DFT results

CuCd7 in Cmmm, no. 65 / r²SCAN / lowest Γ-point phonon frequency excluding acoustic modes (imaginary reported as negative) 32.34 cm-1
C6H22Br4N2Sn in P-1, no. 2, pressurized to 1 GPa / rVV10 / lowest Γ-point phonon frequency excluding acoustic modes (imaginary reported as negative) 38.58 cm-1
Pd2SmLiP2 in P-3m1, no. 164 / PET-OMat-S (machine-learned potential) / lowest Γ-point phonon frequency excluding acoustic modes (imaginary reported as negative) 95.58 cm-1
Mg5BeNiSe8 in Immm / PBEsol / lowest Γ-point phonon frequency excluding acoustic modes (imaginary reported as negative) -171.7 cm-1
RuLu2LiO6 in C2/m, no. 12 / SevenNet-l3i5 (machine-learned potential) / lowest Γ-point phonon frequency excluding acoustic modes (imaginary reported as negative) -63.82 cm-1
C2H2N2S in Pnma, no. 62, pressurized to 8 GPa / r²SCAN+D3(BJ) / lowest Γ-point phonon frequency excluding acoustic modes (imaginary reported as negative) 26.23 cm-1
Cu3Ni3Sc2 in R32, no. 155 / MACE-MPA-0 (machine-learned potential) / lowest Γ-point phonon frequency excluding acoustic modes (imaginary reported as negative) 78.32 cm-1
IrNiRh4Zr2 in Cmmm, no. 65 / MACE-MPA-0 (machine-learned potential) / lowest Γ-point phonon frequency excluding acoustic modes (imaginary reported as negative) 99.43 cm-1
tin sesquiselenide in R-3m, no. 166 / rVV10 / lowest Γ-point phonon frequency excluding acoustic modes (imaginary reported as negative) 19.18 cm-1
Bi2ScS4Cl in C2/m / PBEsol / lowest Γ-point phonon frequency excluding acoustic modes (imaginary reported as negative) 41.71 cm-1
ScSr4Ba in Amm2, no. 38 / PET-OMat-S (machine-learned potential) / lowest Γ-point phonon frequency excluding acoustic modes (imaginary reported as negative) 41.81 cm-1
CoAl7MoRu2 in Cm, no. 8 / PET-OMat-S (machine-learned potential) / lowest Γ-point phonon frequency excluding acoustic modes (imaginary reported as negative) 75.64 cm-1
W5Ti7 in Cmmm, no. 65 / EAM (force field) / lowest Γ-point phonon frequency excluding acoustic modes (imaginary reported as negative) 83.82 cm-1
Mg2Ni in Fm-3m / LDA / lowest Γ-point phonon frequency excluding acoustic modes (imaginary reported as negative) 209.2 cm-1
BiYLa2O4Te2 in Amm2, no. 38 / SevenNet-l3i5 (machine-learned potential) / lowest Γ-point phonon frequency excluding acoustic modes (imaginary reported as negative) 53.06 cm-1
Sn3Fe3Cr2 in Pmmm, no. 47 / SevenNet-0 (machine-learned potential) / lowest Γ-point phonon frequency excluding acoustic modes (imaginary reported as negative) -99.98 cm-1
NbAg2 in Immm / PBEsol / lowest Γ-point phonon frequency excluding acoustic modes (imaginary reported as negative) 91.63 cm-1
Mo2Ti2Nb3 in R-3m, no. 166 / PBEsol / lowest Γ-point phonon frequency excluding acoustic modes (imaginary reported as negative) 123.1 cm-1
Sr2Cu2HfSe5 in C2/m / PET-OMat-S (machine-learned potential) / lowest Γ-point phonon frequency excluding acoustic modes (imaginary reported as negative) 45.28 cm-1
Ga2Au2Pt3 in R-3m, no. 166 / HISS / lowest Γ-point phonon frequency excluding acoustic modes (imaginary reported as negative) 65.53 cm-1
InNi3 in I4/mmm, no. 139 / PET-OMat-S (machine-learned potential) / lowest Γ-point phonon frequency excluding acoustic modes (imaginary reported as negative) 145.4 cm-1
Pb3O2Br2 in C2/m, no. 12 / MACE-MPA-0 (machine-learned potential) / lowest Γ-point phonon frequency excluding acoustic modes (imaginary reported as negative) -93.88 cm-1
Pd5Si3 in Cmmm, no. 65 / PET-OMat-S (machine-learned potential) / lowest Γ-point phonon frequency excluding acoustic modes (imaginary reported as negative) -105.5 cm-1
CuPtIr2 in P4/mmm, no. 123 / SevenNet-l3i5 (machine-learned potential) / lowest Γ-point phonon frequency excluding acoustic modes (imaginary reported as negative) 84.77 cm-1